Simulation summary

At the MACE-MPA-0 (machine-learned potential) level, MgHg2S3 (magnesium mercury sulfide) (#9) (ε_[010] = +2.4%, uniaxial) (remark: without LO-TO splitting) shows a highest-frequency Γ mode without LO–TO splitting of 307 cm⁻¹.

At the MACE-MPA-0 (machine-learned potential) level, Cs2ZnF5 (cesium zinc fluoride) (#123) (-2% biaxial strain parallel to (001)) (remark: without LO-TO splitting) shows a highest-frequency Γ mode without LO–TO splitting of 454 cm⁻¹.

According to PBEsol, PdNiAuIn (Pmmm) (-2% biaxial strain in the (001) plane) (remark: without LO-TO splitting) has a highest-frequency Γ mode without LO–TO splitting of 217 cm⁻¹.

According to r2SCAN, YInSc2Ga2N6 (Cm) (remark: without LO-TO splitting) has a highest-frequency Γ mode without LO–TO splitting of 719 cm⁻¹.